Relaxed structures from a DFT study of Mg on Si's site at the C core of the basal 90° Shockley partial in SiC (P63mc)

They can include metastable forms and reference structures, such as a clean host or a free molecule. Learned potentials proposed many of the starting structures, and made any amorphous part.

The defect in the dipole's cell (C448MgSi447, charge +2, net moment 2 μB), relaxed in r2SCAN:
896
Lattice="19.5304 -20.1947 -1.4829 17.7455 20.1947 1.5496 0 0 12.3107" pbc="T T T"
C 7.028 -2.969 -0.065
Si 5.343 -2.254 -0.084
C 19.102 -17.969 -0.03
Si 20.899 -17.342 -0.029
C 20.984 -15.45 -0.007
C 15.689 -15.424 -0.012
Si 17.464 -14.799 -0.006
Si 22.775 -14.823 -0.001
C 17.5 -12.908 0.014
C 22.815 -12.92 0.024
Si 15.738 -12.276 0.015
Si 21.042 -12.285 0.022
Si 26.388 -12.304 0.045
C 10.429 -10.419 0.025
C 15.738 -10.398 0.033
C 21.053 -10.39 0.04
Si 13.965 -9.783 0.033
Si 19.273 -9.76 0.04
Si 24.618 -9.744 0.048
C 8.648 -7.958 0.009
Si 10.423 -7.372 0.038
C 31.812 -5.312 0.028
Si 6.941 -4.86 -0.024
Si 28.178 -4.582 0.035
C 33.732 -2.808 -0.004
C 28.168 -2.605 0
Si 31.963 -2.153 -0.02
C 26.398 -10.389 0.051
C 13.943 -7.905 0.05
C 19.251 -7.864 0.058
C 24.615 -7.828 0.063
C 29.973 -7.819 0.05
Si 15.701 -7.266 0.056
Si 21.023 -7.231 0.064
Si 26.398 -7.178 0.065
C 10.416 -5.522 0.06
C 15.65 -5.385 0.077
C 20.969 -5.339 0.084
C 26.383 -5.255 0.078
Si 12.152 -4.844 0.075
Si 17.397 -4.732 0.084
Si 22.738 -4.694 0.091
C 12.101 -2.964 0.114
C 17.286 -2.839 0.105
C 22.624 -2.799 0.12
Si 10.343 -2.496 0.137
Si 15.493 -2.225 0.114
Si 20.796 -2.189 0.113
Si 26.231 -2.086 0.129
C 15.287 -0.338 0.122
C 20.585 -0.305 0.131
Si 18.774 0.323 0.118
Si 13.46 0.271 0.175
Si 24.047 0.376 0.187
C 9.756 -0.69 0.313
C 25.861 -0.221 0.298
C 8.487 -0.606 1.075
C 29.6 -0.196 1.304
C 2.94 -0.318 1.421
Si 4.761 0.304 1.377
Si 31.411 0.395 1.431
C 4.939 2.187 1.437
Si 6.774 2.781 1.438
Si 18.245 -17.33 1.511
C 23.657 -15.469 1.535
C 18.328 -15.441 1.53
Si 14.835 -14.775 1.53
Si 20.11 -14.81 1.535
Si 7.766 -7.364 1.542
C 7.782 -5.503 1.528
C 4.44 -2.874 1.459
C 30.995 -2.756 1.532
Si 7.912 -2.435 1.476
Si 2.712 -2.215 1.459
Si 34.667 -2.185 1.529
Si 29.203 -2.062 1.502
C 34.874 -0.29 1.494
Si 36.682 0.336 1.506
C 31.584 2.278 1.501
Si 33.362 2.886 1.515
Si 28.168 3.025 1.526
C 6.822 4.682 1.496
C 28.18 4.868 1.542
Si 29.95 5.453 1.54
C 12.208 9.788 1.548
Si 10.43 10.445 1.542
Si 15.776 10.411 1.55
C 15.8 12.314 1.531
C 21.1 12.285 1.537
Si 17.584 12.932 1.529
Si 22.871 12.883 1.54
Si 12.242 12.977 1.528
C 17.644 14.827 1.51
C 22.913 14.767 1.52
Si 14.098 15.486 1.505
Si 19.434 15.451 1.507
C 19.555 17.351 1.479
Si 17.809 17.996 1.477
C 14.858 -12.895 1.551
C 20.152 -12.913 1.557
C 25.488 -12.94 1.577
Si 13.093 -12.273 1.552
Si 18.384 -12.282 1.557
Si 23.712 -12.291 1.568
C 13.089 -10.408 1.568
C 18.39 -10.395 1.575
C 23.725 -10.387 1.583
Si 11.315 -9.813 1.567
Si 16.615 -9.767 1.576
Si 21.942 -9.754 1.583
Si 27.291 -9.742 1.593
C 11.303 -7.951 1.579
C 16.59 -7.878 1.594
C 21.928 -7.85 1.6
C 27.295 -7.815 1.6
Si 13.057 -7.307 1.593
Si 18.354 -7.245 1.6
Si 23.706 -7.209 1.605
Si 29.079 -7.17 1.588
C 13.023 -5.432 1.618
C 18.297 -5.357 1.621
C 23.666 -5.309 1.624
C 29.092 -5.234 1.576
Si 9.55 -4.952 1.607
Si 14.766 -4.769 1.622
Si 20.055 -4.715 1.627
Si 30.923 -4.661 1.564
Si 25.445 -4.649 1.628
C 14.672 -2.891 1.649
C 19.938 -2.822 1.649
Si 18.129 -2.204 1.647
C 15.937 2.2 1.637
C 21.252 2.229 1.64
C 10.473 2.279 1.6
C 26.435 2.388 1.636
Si 12.274 2.8 1.617
Si 17.7 2.837 1.631
Si 22.986 2.88 1.641
C 12.249 4.706 1.591
C 17.614 4.726 1.605
C 22.922 4.761 1.608
Si 8.628 5.314 1.553
Si 14.024 5.347 1.594
Si 19.378 5.365 1.603
Si 24.663 5.432 1.595
C 8.634 7.238 1.551
C 13.997 7.253 1.574
C 19.339 7.258 1.581
C 24.643 7.299 1.578
C 29.955 7.319 1.56
Si 12.207 7.876 1.565
Si 17.558 7.88 1.576
Si 22.868 7.893 1.579
Si 28.181 7.92 1.563
C 17.55 9.773 1.556
C 22.856 9.764 1.564
Si 21.088 10.395 1.557
Si 26.397 10.373 1.567
C 9.572 -3.119 1.667
C 25.355 -2.745 1.665
Si 12.9 -2.288 1.66
Si 23.489 -2.161 1.664
C 12.71 -0.463 1.688
C 17.927 -0.318 1.66
C 23.232 -0.28 1.714
Si 16.112 0.307 1.664
Si 21.421 0.34 1.674
Si 26.612 0.549 1.871
Mg 10.714 0.265 2.033
Si 28.844 0.556 2.815
C 5.611 -0.364 2.898
Si 7.419 0.244 2.851
C 19.101 -17.97 3.048
Si 20.899 -17.343 3.049
C 7.007 -2.995 3.007
Si 5.326 -2.268 2.99
C 32.225 -0.263 2.983
Si 2.071 0.324 2.967
Si 34.034 0.353 3.027
C 7.679 2.107 2.975
C 2.24 2.213 2.988
C 29.009 2.395 3.044
Si 4.051 2.833 2.985
Si 30.77 2.95 3.047
Si 5.929 5.34 3.035
C 14.975 14.845 3.047
Si 22.069 15.417 3.049
Si 16.777 15.466 3.044
C 16.894 17.366 3.02
C 20.983 -15.451 3.071
C 15.689 -15.424 3.065
Si 17.464 -14.8 3.072
Si 22.774 -14.823 3.077
C 17.5 -12.908 3.092
C 22.815 -12.92 3.101
Si 15.738 -12.276 3.093
Si 21.042 -12.285 3.1
Si 26.387 -12.305 3.124
C 10.429 -10.418 3.103
C 15.737 -10.398 3.111
C 21.053 -10.391 3.117
C 26.397 -10.39 3.129
Si 13.965 -9.783 3.111
Si 19.273 -9.76 3.118
Si 24.618 -9.745 3.126
C 8.648 -7.957 3.088
C 13.943 -7.905 3.13
C 19.251 -7.864 3.136
C 24.615 -7.828 3.141
C 29.973 -7.82 3.128
Si 10.423 -7.371 3.12
Si 15.7 -7.265 3.138
Si 21.023 -7.231 3.142
Si 26.398 -7.178 3.142
C 10.414 -5.521 3.147
C 31.812 -5.312 3.105
Si 6.931 -4.875 3.053
Si 28.178 -4.582 3.113
C 33.732 -2.808 3.073
C 28.169 -2.605 3.078
Si 31.964 -2.153 3.058
C 34.203 2.24 3.052
Si 9.551 2.75 3.101
C 9.513 4.67 3.125
C 14.932 4.71 3.139
C 20.276 4.737 3.147
C 25.547 4.831 3.135
C 30.812 4.817 3.074
Si 11.321 5.315 3.121
Si 16.707 5.353 3.139
Si 22.029 5.382 3.143
Si 27.301 5.468 3.091
C 11.31 7.234 3.106
C 16.671 7.252 3.117
C 21.996 7.267 3.121
C 27.295 7.325 3.101
Si 9.53 7.877 3.093
Si 14.886 7.879 3.11
Si 20.218 7.883 3.117
Si 25.519 7.91 3.113
C 9.537 9.798 3.082
C 14.883 9.778 3.092
C 20.207 9.767 3.098
C 25.511 9.77 3.108
Si 13.106 10.422 3.085
Si 18.437 10.404 3.092
Si 23.736 10.381 3.1
C 13.127 12.335 3.069
C 18.457 12.301 3.072
C 23.739 12.256 3.083
Si 14.92 12.947 3.066
Si 20.233 12.916 3.072
C 20.29 14.808 3.05
C 15.648 -5.384 3.162
C 20.969 -5.339 3.162
C 26.383 -5.255 3.156
Si 12.14 -4.826 3.159
Si 17.395 -4.731 3.164
Si 22.738 -4.694 3.169
C 12.071 -2.93 3.199
C 17.28 -2.838 3.186
C 22.624 -2.799 3.198
Si 10.299 -2.441 3.235
Si 15.485 -2.227 3.189
Si 20.795 -2.189 3.191
Si 26.232 -2.087 3.207
C 15.26 -0.34 3.215
C 20.584 -0.304 3.209
Si 13.419 0.267 3.227
Si 18.772 0.323 3.197
C 13.225 2.164 3.169
C 18.606 2.214 3.174
C 23.87 2.262 3.186
Si 15.009 2.815 3.164
Si 20.356 2.852 3.173
Si 25.57 2.974 3.173
Si 24.048 0.376 3.265
C 25.863 -0.221 3.376
C 9.691 -0.672 3.78
C 8.236 -0.617 4.251
C 29.601 -0.197 4.382
C 4.434 -2.879 4.538
Si 2.707 -2.217 4.538
C 2.925 -0.32 4.5
Si 4.737 0.299 4.473
Si 31.412 0.395 4.509
C 4.932 2.184 4.518
Si 6.766 2.781 4.533
C 18.006 19.892 4.526
Si 18.245 -17.331 4.589
C 23.654 -15.469 4.613
C 18.328 -15.441 4.608
Si 14.835 -14.775 4.608
Si 20.11 -14.81 4.613
C 14.858 -12.895 4.628
C 20.152 -12.913 4.634
Si 13.093 -12.273 4.63
Si 18.384 -12.282 4.635
Si 23.711 -12.292 4.646
C 13.089 -10.408 4.646
Si 11.315 -9.812 4.646
Si 7.765 -7.363 4.622
C 7.776 -5.502 4.609
Si 30.923 -4.66 4.641
C 30.995 -2.756 4.609
Si 7.845 -2.452 4.563
Si 34.667 -2.185 4.606
Si 29.204 -2.062 4.579
C 34.874 -0.29 4.571
Si 36.681 0.336 4.584
C 31.585 2.277 4.579
Si 33.362 2.886 4.593
Si 28.168 3.025 4.605
C 6.817 4.682 4.574
C 28.18 4.868 4.619
Si 8.622 5.312 4.64
Si 29.95 5.453 4.618
C 8.632 7.236 4.634
C 29.955 7.319 4.638
Si 12.205 7.872 4.643
Si 28.181 7.92 4.641
C 12.207 9.785 4.626
C 17.55 9.772 4.634
C 22.856 9.764 4.641
Si 10.43 10.444 4.62
Si 15.776 10.41 4.628
Si 21.087 10.394 4.635
Si 26.397 10.374 4.646
C 15.8 12.313 4.608
C 21.098 12.282 4.615
Si 17.583 12.932 4.607
Si 22.868 12.879 4.618
Si 12.242 12.977 4.606
C 17.644 14.827 4.587
C 22.906 14.759 4.596
Si 14.098 15.486 4.582
Si 19.433 15.45 4.584
C 19.554 17.35 4.554
Si 17.808 17.996 4.553
C 25.487 -12.941 4.654
C 18.39 -10.395 4.653
C 23.725 -10.387 4.661
Si 16.616 -9.767 4.654
Si 21.942 -9.754 4.661
Si 27.291 -9.743 4.671
C 11.304 -7.951 4.658
C 16.59 -7.878 4.673
C 21.928 -7.85 4.678
C 27.296 -7.815 4.678
Si 13.056 -7.302 4.669
Si 18.354 -7.244 4.678
Si 23.706 -7.21 4.683
Si 29.08 -7.17 4.666
C 13.018 -5.426 4.694
C 18.297 -5.356 4.699
C 23.666 -5.309 4.702
C 29.092 -5.234 4.653
Si 9.543 -4.941 4.689
Si 14.753 -4.755 4.7
Si 20.055 -4.715 4.705
Si 25.445 -4.649 4.706
C 14.645 -2.86 4.727
C 19.936 -2.821 4.727
C 25.355 -2.745 4.742
Si 12.859 -2.264 4.747
Si 18.127 -2.203 4.725
Si 23.49 -2.161 4.741
C 17.922 -0.317 4.737
Si 16.105 0.31 4.745
C 10.501 2.104 4.707
C 15.932 2.201 4.712
C 21.252 2.229 4.717
C 26.435 2.389 4.714
Si 12.307 2.778 4.703
Si 17.698 2.838 4.707
Si 22.986 2.88 4.718
C 12.234 4.678 4.67
C 17.614 4.726 4.682
C 22.922 4.761 4.685
Si 14.021 5.336 4.671
Si 19.377 5.365 4.68
Si 24.663 5.432 4.672
C 13.992 7.244 4.651
C 19.339 7.257 4.659
C 24.643 7.299 4.655
Si 17.558 7.88 4.653
Si 22.868 7.893 4.656
C 9.537 -3.103 4.764
C 12.543 -0.378 4.809
C 23.232 -0.28 4.791
Si 21.421 0.34 4.751
Si 10.693 0.227 5.014
Si 26.614 0.549 4.95
Si 7.433 0.209 5.873
Si 28.844 0.556 5.894
C 5.595 -0.365 5.983
Si 2.065 0.323 6.05
C 19.102 -17.97 6.127
Si 20.899 -17.343 6.129
C 20.983 -15.451 6.149
C 15.689 -15.424 6.143
Si 17.464 -14.8 6.15
Si 6.923 -4.875 6.14
C 6.987 -3.005 6.104
Si 5.315 -2.264 6.075
Si 31.964 -2.153 6.136
C 32.227 -0.263 6.061
Si 34.035 0.353 6.106
C 7.673 2.102 6.052
C 2.237 2.213 6.067
C 34.204 2.24 6.13
C 29.009 2.395 6.122
Si 4.048 2.832 6.066
Si 30.77 2.949 6.125
Si 5.926 5.34 6.115
C 13.127 12.334 6.147
C 18.456 12.3 6.149
Si 14.92 12.946 6.144
Si 20.231 12.915 6.15
C 14.975 14.845 6.125
C 20.286 14.806 6.128
Si 22.065 15.413 6.128
Si 16.777 15.466 6.122
C 16.893 17.365 6.097
Si 22.774 -14.823 6.156
C 17.5 -12.908 6.17
C 22.814 -12.92 6.179
Si 15.738 -12.276 6.17
Si 21.041 -12.285 6.177
Si 26.388 -12.308 6.2
C 10.429 -10.419 6.181
C 15.737 -10.398 6.188
C 21.052 -10.391 6.195
C 26.399 -10.392 6.206
Si 13.965 -9.781 6.188
Si 19.273 -9.76 6.195
Si 24.619 -9.746 6.204
C 8.648 -7.956 6.166
C 13.943 -7.902 6.205
C 19.252 -7.864 6.214
C 24.615 -7.829 6.218
C 29.974 -7.82 6.205
Si 10.422 -7.367 6.197
Si 15.699 -7.261 6.213
Si 21.023 -7.231 6.219
Si 26.398 -7.178 6.22
C 10.414 -5.516 6.224
C 15.645 -5.376 6.235
C 20.97 -5.338 6.239
C 26.383 -5.255 6.234
C 31.812 -5.312 6.183
Si 12.141 -4.823 6.238
Si 17.393 -4.729 6.24
Si 22.738 -4.694 6.247
Si 28.178 -4.582 6.19
C 33.733 -2.808 6.152
C 28.169 -2.605 6.156
Si 9.537 2.705 6.21
Si 15.019 2.82 6.247
C 9.523 4.633 6.191
C 14.934 4.711 6.217
C 20.276 4.737 6.224
C 25.547 4.831 6.212
C 30.813 4.817 6.152
Si 11.32 5.303 6.202
Si 16.709 5.354 6.216
Si 22.029 5.382 6.22
Si 27.301 5.468 6.169
C 11.309 7.225 6.183
C 16.671 7.253 6.195
C 21.996 7.267 6.199
C 27.295 7.325 6.178
Si 9.53 7.876 6.17
Si 14.885 7.876 6.188
Si 20.218 7.882 6.195
Si 25.519 7.911 6.191
C 9.538 9.796 6.16
C 14.882 9.776 6.169
C 20.206 9.766 6.176
C 25.511 9.77 6.185
Si 13.106 10.421 6.162
Si 18.437 10.403 6.169
Si 23.736 10.381 6.178
C 23.737 12.255 6.162
C 12.078 -2.934 6.281
C 17.275 -2.835 6.261
C 22.624 -2.798 6.275
Si 10.317 -2.41 6.323
Si 15.479 -2.221 6.267
Si 20.795 -2.188 6.268
Si 26.232 -2.086 6.284
C 15.244 -0.335 6.289
C 20.583 -0.304 6.285
Si 13.418 0.283 6.328
Si 18.771 0.324 6.273
Si 24.049 0.376 6.343
C 13.239 2.173 6.259
C 18.605 2.215 6.25
C 23.87 2.262 6.264
Si 20.356 2.852 6.25
Si 25.57 2.974 6.251
C 25.862 -0.221 6.454
C 9.874 -0.575 6.648
C 8.31 -0.569 7.265
C 29.603 -0.197 7.46
Si 4.739 0.297 7.544
C 4.427 -2.879 7.621
Si 7.884 -2.405 7.614
Si 2.704 -2.215 7.619
C 2.922 -0.318 7.581
Si 31.412 0.394 7.587
C 4.933 2.185 7.595
Si 6.77 2.779 7.602
C 19.552 17.349 7.634
Si 17.807 17.995 7.632
C 18.002 19.892 7.606
Si 18.245 -17.33 7.667
C 23.656 -15.469 7.691
C 18.328 -15.441 7.686
Si 14.835 -14.775 7.685
Si 20.11 -14.81 7.691
C 14.858 -12.895 7.706
C 20.151 -12.913 7.712
C 25.486 -12.94 7.731
Si 13.093 -12.273 7.707
Si 18.384 -12.282 7.712
Si 23.711 -12.291 7.723
C 13.089 -10.408 7.723
C 18.389 -10.394 7.73
C 23.725 -10.387 7.738
Si 11.315 -9.812 7.722
Si 16.615 -9.766 7.731
Si 21.942 -9.753 7.738
Si 27.291 -9.742 7.748
C 11.304 -7.951 7.734
C 16.59 -7.876 7.749
Si 7.766 -7.36 7.7
Si 13.057 -7.303 7.746
Si 29.08 -7.17 7.743
C 7.779 -5.503 7.687
C 29.092 -5.234 7.731
Si 30.923 -4.66 7.719
C 30.996 -2.756 7.687
Si 34.667 -2.185 7.685
Si 29.204 -2.062 7.657
C 34.875 -0.29 7.651
Si 36.683 0.335 7.665
C 31.585 2.277 7.657
Si 33.362 2.886 7.67
Si 28.168 3.025 7.682
C 6.817 4.682 7.651
C 28.18 4.868 7.697
Si 8.626 5.297 7.713
Si 29.95 5.453 7.696
C 8.635 7.226 7.707
C 13.992 7.243 7.729
C 19.339 7.258 7.737
C 24.643 7.299 7.733
C 29.955 7.319 7.715
Si 12.205 7.87 7.72
Si 17.558 7.88 7.731
Si 22.868 7.893 7.734
Si 28.181 7.92 7.719
C 12.207 9.783 7.703
C 17.55 9.772 7.711
C 22.855 9.764 7.719
Si 10.431 10.445 7.697
Si 15.776 10.409 7.705
Si 21.086 10.393 7.712
Si 26.397 10.375 7.724
C 15.799 12.313 7.686
C 21.096 12.28 7.693
Si 17.583 12.931 7.685
Si 22.866 12.877 7.696
Si 12.242 12.977 7.683
C 17.642 14.826 7.665
C 22.9 14.754 7.676
Si 19.431 15.45 7.662
Si 14.098 15.486 7.66
C 21.928 -7.85 7.755
C 27.296 -7.815 7.755
Si 18.354 -7.244 7.755
Si 23.706 -7.209 7.76
C 13.02 -5.427 7.771
C 18.296 -5.355 7.775
C 23.666 -5.309 7.779
Si 9.542 -4.927 7.762
Si 14.755 -4.755 7.779
Si 20.055 -4.715 7.781
Si 25.445 -4.649 7.783
C 9.554 -3.091 7.832
C 14.651 -2.861 7.807
C 19.936 -2.821 7.803
C 25.355 -2.745 7.82
Si 12.87 -2.262 7.828
Si 18.127 -2.202 7.801
Si 23.49 -2.161 7.819
C 17.921 -0.317 7.811
Si 16.105 0.31 7.82
Si 21.422 0.341 7.828
C 10.508 2.092 7.798
C 15.937 2.202 7.791
C 21.252 2.229 7.794
C 26.435 2.389 7.791
Si 12.307 2.779 7.791
Si 17.701 2.838 7.785
Si 22.986 2.88 7.796
C 12.236 4.678 7.75
C 17.614 4.726 7.76
C 22.922 4.761 7.763
Si 14.022 5.336 7.751
Si 19.378 5.366 7.758
Si 24.663 5.432 7.75
C 12.575 -0.376 7.904
C 23.232 -0.28 7.868
Si 26.615 0.549 8.029
Si 10.717 0.201 8.062
Si 7.48 0.216 8.908
C 5.62 -0.36 9.044
Si 28.842 0.555 8.969
Si 5.328 -2.256 9.143
C 32.226 -0.263 9.138
Si 2.075 0.323 9.13
C 7.684 2.11 9.126
C 2.24 2.213 9.147
Si 4.052 2.831 9.142
C 19.102 -17.969 9.204
Si 20.899 -17.342 9.205
C 20.983 -15.45 9.227
C 15.689 -15.424 9.221
Si 17.464 -14.799 9.227
Si 22.775 -14.822 9.233
C 17.5 -12.908 9.247
Si 15.738 -12.276 9.248
C 8.649 -7.957 9.243
Si 6.931 -4.862 9.209
C 7.006 -2.983 9.163
C 33.733 -2.808 9.229
C 28.169 -2.605 9.233
Si 31.964 -2.153 9.213
Si 34.034 0.353 9.184
C 34.203 2.24 9.208
C 29.009 2.395 9.199
Si 30.77 2.949 9.203
C 30.813 4.817 9.229
Si 5.926 5.342 9.19
Si 27.301 5.468 9.247
Si 9.531 7.878 9.244
C 9.538 9.798 9.235
C 14.883 9.777 9.246
Si 13.106 10.422 9.239
Si 18.437 10.403 9.247
C 13.127 12.334 9.224
C 18.456 12.3 9.227
C 23.738 12.256 9.239
Si 14.92 12.947 9.221
Si 20.231 12.915 9.227
C 14.975 14.845 9.203
C 20.285 14.806 9.207
Si 22.063 15.415 9.207
Si 16.777 15.466 9.2
C 16.894 17.366 9.177
C 22.815 -12.919 9.257
Si 21.042 -12.284 9.255
Si 26.387 -12.303 9.276
C 10.429 -10.419 9.258
C 15.738 -10.399 9.265
C 21.053 -10.39 9.273
C 26.397 -10.389 9.283
Si 13.966 -9.783 9.265
Si 19.273 -9.76 9.273
Si 24.618 -9.744 9.281
C 13.944 -7.905 9.281
C 19.252 -7.864 9.29
C 24.615 -7.828 9.296
C 29.973 -7.819 9.283
Si 10.423 -7.368 9.272
Si 15.7 -7.262 9.29
Si 21.023 -7.231 9.296
Si 26.398 -7.178 9.297
C 10.415 -5.518 9.294
C 15.647 -5.378 9.312
C 20.97 -5.339 9.316
C 26.383 -5.255 9.311
C 31.812 -5.312 9.261
Si 12.143 -4.827 9.313
Si 17.395 -4.729 9.317
Si 22.738 -4.694 9.324
Si 28.178 -4.581 9.268
C 17.281 -2.836 9.338
Si 15.487 -2.221 9.346
Si 20.796 -2.189 9.345
Si 18.776 0.324 9.348
C 13.247 2.174 9.34
C 18.607 2.215 9.328
C 23.87 2.261 9.341
Si 9.546 2.708 9.291
Si 15.024 2.822 9.327
Si 20.357 2.853 9.328
Si 25.57 2.974 9.328
C 9.526 4.637 9.268
C 14.936 4.713 9.295
C 20.276 4.737 9.302
C 25.547 4.831 9.29
Si 11.322 5.306 9.281
Si 16.71 5.356 9.294
Si 22.029 5.382 9.298
C 11.31 7.228 9.261
C 16.672 7.254 9.272
C 21.996 7.267 9.276
C 27.295 7.325 9.256
Si 14.885 7.877 9.266
Si 20.218 7.883 9.273
Si 25.519 7.911 9.268
C 20.206 9.767 9.254
C 25.51 9.77 9.263
Si 23.736 10.381 9.256
C 12.085 -2.938 9.358
C 22.625 -2.799 9.352
Si 10.327 -2.413 9.394
Si 26.231 -2.086 9.362
C 15.261 -0.335 9.369
C 20.586 -0.304 9.361
Si 13.439 0.284 9.412
Si 24.048 0.376 9.42
C 25.859 -0.221 9.531
C 9.89 -0.576 9.721
C 8.314 -0.554 10.328
C 29.602 -0.197 10.537
Si 4.782 0.299 10.616
Si 18.245 -17.329 10.744
C 4.445 -2.872 10.699
Si 7.889 -2.394 10.677
Si 2.716 -2.214 10.697
Si 29.204 -2.062 10.734
C 2.949 -0.318 10.664
C 34.874 -0.29 10.728
Si 36.682 0.336 10.741
Si 31.411 0.395 10.664
C 4.944 2.187 10.673
C 31.585 2.277 10.734
Si 6.778 2.787 10.671
Si 33.362 2.886 10.748
C 6.82 4.688 10.726
C 17.644 14.827 10.743
Si 14.098 15.486 10.738
Si 19.433 15.451 10.741
C 19.554 17.351 10.716
Si 17.809 17.996 10.713
C 18.008 19.892 10.688
C 23.658 -15.469 10.768
C 18.328 -15.441 10.763
Si 14.835 -14.774 10.763
Si 20.11 -14.81 10.768
C 14.858 -12.895 10.783
C 20.152 -12.913 10.79
C 25.489 -12.94 10.809
Si 13.093 -12.273 10.784
Si 18.384 -12.282 10.79
Si 23.712 -12.291 10.801
C 13.09 -10.409 10.801
C 18.39 -10.395 10.808
C 23.725 -10.387 10.816
Si 11.315 -9.813 10.799
Si 16.616 -9.767 10.808
Si 21.942 -9.753 10.816
Si 27.29 -9.741 10.826
C 11.305 -7.952 10.81
C 16.59 -7.879 10.825
C 21.928 -7.85 10.833
C 27.295 -7.814 10.833
Si 7.764 -7.362 10.775
Si 13.059 -7.308 10.822
Si 18.354 -7.245 10.832
Si 23.706 -7.209 10.838
Si 29.079 -7.17 10.821
C 7.776 -5.503 10.761
C 13.025 -5.436 10.844
C 29.092 -5.234 10.809
Si 9.54 -4.945 10.831
Si 30.923 -4.66 10.797
C 30.995 -2.756 10.765
Si 34.667 -2.185 10.763
Si 28.168 3.025 10.759
C 12.239 4.684 10.828
C 17.616 4.727 10.838
C 22.922 4.761 10.841
C 28.18 4.868 10.775
Si 8.625 5.319 10.782
Si 14.024 5.339 10.829
Si 19.379 5.366 10.836
Si 24.662 5.432 10.828
Si 29.95 5.453 10.773
C 8.633 7.241 10.778
C 13.993 7.246 10.807
C 19.34 7.258 10.814
C 24.643 7.299 10.811
C 29.955 7.319 10.793
Si 12.206 7.875 10.797
Si 17.559 7.881 10.809
Si 22.867 7.893 10.812
Si 28.181 7.919 10.796
C 12.208 9.787 10.78
C 17.55 9.773 10.789
C 22.855 9.764 10.797
Si 10.431 10.445 10.774
Si 15.776 10.411 10.782
Si 21.087 10.395 10.79
Si 26.397 10.374 10.801
C 15.8 12.314 10.763
C 21.098 12.283 10.77
Si 17.583 12.932 10.763
Si 22.869 12.882 10.773
Si 12.242 12.977 10.76
C 22.906 14.761 10.753
C 18.298 -5.357 10.852
C 23.666 -5.309 10.857
Si 14.759 -4.759 10.855
Si 20.056 -4.715 10.859
Si 25.445 -4.648 10.861
C 9.55 -3.114 10.888
C 14.659 -2.865 10.883
C 19.939 -2.822 10.881
C 25.355 -2.745 10.898
Si 12.88 -2.269 10.901
Si 18.132 -2.203 10.878
Si 23.489 -2.161 10.896
C 17.934 -0.317 10.887
C 23.231 -0.28 10.946
Si 16.124 0.31 10.895
Si 21.421 0.34 10.906
C 10.514 2.107 10.877
C 15.941 2.203 10.87
C 21.251 2.229 10.873
C 26.434 2.389 10.869
Si 12.315 2.784 10.871
Si 17.703 2.839 10.864
Si 22.986 2.88 10.874
C 12.591 -0.38 10.976
Si 10.754 0.226 11.121
Si 26.613 0.549 11.104
Si 7.545 0.268 11.97
Si 28.842 0.556 12.046
C 5.673 -0.359 12.145
C 32.225 -0.263 12.216
Si 2.075 0.325 12.202
C 7.7 2.134 12.205
C 2.241 2.215 12.222
Si 4.053 2.833 12.216
Si 34.033 0.353 12.261
C 34.203 2.241 12.285
C 29.009 2.395 12.277
Si 30.77 2.949 12.28
C 9.519 4.682 12.324
C 30.812 4.817 12.307
Si 5.93 5.341 12.268
Si 27.301 5.468 12.324
C 11.312 7.24 12.337
C 16.672 7.254 12.35
C 27.295 7.325 12.334
Si 9.531 7.88 12.321
Si 14.887 7.88 12.343
Si 25.519 7.91 12.346
C 9.537 9.799 12.313
C 14.883 9.779 12.324
C 20.207 9.768 12.332
C 25.51 9.77 12.34
Si 13.106 10.423 12.317
Si 18.437 10.404 12.325
Si 23.736 10.381 12.334
C 13.127 12.335 12.302
C 18.457 12.301 12.305
C 23.737 12.255 12.316
Si 14.92 12.947 12.299
Si 20.233 12.917 12.305
C 14.975 14.845 12.281
C 20.291 14.809 12.285
Si 22.07 15.42 12.283
Si 16.777 15.466 12.278
C 16.893 17.366 12.255
C 13.245 2.171 12.418
C 18.607 2.214 12.407
C 23.87 2.261 12.419
Si 9.562 2.767 12.371
Si 15.018 2.821 12.405
Si 20.357 2.852 12.406
Si 25.57 2.974 12.405
C 14.937 4.714 12.373
C 20.276 4.737 12.38
C 25.547 4.831 12.368
Si 11.323 5.323 12.356
Si 16.71 5.356 12.371
Si 22.029 5.382 12.376
C 21.996 7.267 12.354
Si 20.218 7.883 12.351
C 18.008 19.893 13.762
